Mn1 Sb2 V1 (P-3m1, No. 164) was studied in r²SCAN, where its density equals 6.82 g/cm³, its energy above competing phases equals 43 meV/atom and its states at Fermi level equals 0.42 per eV per atom.